Calculated properties

At the DFT (r2SCAN) level, Co$_{2}$AlB$_{2}$ [Cmmm] shows a volume of 8.8 Å³/atom.
According to DFT (r2SCAN), CaCuIn5 [P4/mmm] has a volume of 23.6 Å³/atom.